HSE06 hybrid DFT gives NiO in Cmcm a largest local spin magnetic moment μ_spin of 1.710 Bohr magnetons. In the lab, NiO (Fm-3m) shows an ordered moment of 2 μB (for Ni, bulk).